Calculated properties

We ran r²SCAN on MgAg14Ga (Amm2) and found that its mean Bader basin volume (Mg) is 6.1 Å³, its mean Bader basin volume (Ag) is 18.0 Å³ and its mean Bader basin volume (Ga) is 17.8 Å³.